diffusion of the interstitial C along the (114)[1-10] symmetric tilt grain boundary in C11b WSi2
functional: r²SCAN
remark: not checked against measurements
segregation energy relative to the same defect in bulk WSi2 (negative = favourable): -2.94 eV

F/Rh(100) with 13.9 F atoms nm⁻² adsorbed on the originally clean surface, reaction 1/2 F2(g) → F(surface), 1.15 nm² surface cell
functional: r²SCAN+rVV10
remark: this method missed its lab check; its electronic state is in doubt
mean reaction energy between zero coverage and this coverage: -2.79 eV
mean energy change of the reaction on going from 10.5 nm⁻² to this coverage: -2.34 eV

amorphous In-Ga oxide (In:Ga = 3:1), In atom (bonded to 5 O and 1 H; to 6 O without the defect; 2.01 Å from the defect) at an O vacancy holding one H (charge -1; as H on metal; the missing O was bonded to 4 In; nearest metals In at 2.0 Å, In at 2.3 Å, In at 2.3 Å, In at 2.3 Å and In at 3.6 Å)
functional: LAK on r²SCAN geometries
remark: such values missed their lab check, which had only other elements; a learned potential made the glass; it may ionize in a larger cell; metals trap two of the electrons, and in HSE06 such forms are almost never as stable as charge +1
¹¹⁵In NMR quadrupolar coupling parameter C_Q: -125 MHz

indium gallium oxide (amorphous, 2 In per 1 Ga), O atom (neighbours In at 2.09 Å (which has 4 O), In at 2.11 Å (6 O), In at 2.29 Å (5 O), In at 2.49 Å (7 O); 2.86 Å from the defect) at an O vacancy holding two H (charge 0; as two H on metals; the missing O was bonded to 2 In and 2 Ga; nearest metals In at 1.9 Å, Ga at 2.1 Å, In at 2.1 Å, Ga at 2.9 Å and Ga at 3.4 Å)
functional: HSE06 on r²SCAN geometries
remark: such values missed their lab check; a learned potential made the glass; includes a lasting rearrangement of the glass
¹⁷O quadrupole coupling C_Q (eQV_zz/h): 2.16 MHz
quadrupole asymmetry parameter η: 0.11

TiSi [Pnma], interstitial Os
functional: PBEsol on r²SCAN geometries
remark: not checked against measurements
solution energy of Os relative to bulk Os: 4.34 eV

hydroxylated α-Al2O3(0001), with 15.3 bridging OH per nm², reaction O-H* + (O)2SiCl2* → (O)3SiCl* + HCl (later ligand exchange; following O-H* + SiCl4 → O-SiCl3* + HCl and then O-H* + O-SiCl3* → (O)2SiCl2* + HCl; the grafted Si is bonded to two O of the surface), 1.37 nm² cell
functional: RPBE//r²SCAN+rVV10
remark: r2SCAN+rVV10 missed its lab check on barriers
barrier height ΔE‡: 0.31 eV
ΔE‡_rev (adsorbed products → TS): 0.35 eV
overall barrier for reaction and desorption, taken as the largest uphill energy difference from any earlier to any later state: 0.31 eV

N on O's site in amorphous InGaZnO4, at an O site originally bonded to Ga at 1.88 Å, Ga at 1.96 Å, Zn at 2.08 Å, In at 2.28 Å, Fermi level at the conduction band minimum, against ½N2 and ½O2
functional: HSE06 (relaxed in HSE06)
remark: a learned potential made the glass; not checked against measurements, and a related check on crystals missed; one site in one model; includes a lasting rearrangement of the glass
formation energy in charge state +1: 5.19 eV

amorphous In-Ga-Zn oxide (In:Ga:Zn = 1:4:1), O atom (bonded to 3 Ga; to 2 Ga and 1 Zn without the defect; 3.90 Å from the defect) at an O vacancy (charge +2; the missing O was bonded to 2 Ga and 1 Zn; nearest metals Ga at 1.6 Å, Ga at 2.4 Å, Zn at 2.7 Å, Ga at 3.0 Å and Ga at 3.5 Å)
functional: HSE06 on r²SCAN geometries
remark: such values missed their lab check; a learned potential made the glass; includes a lasting rearrangement of the glass
¹⁷O quadrupole coupling C_Q (eQV_zz/h): 6.04 MHz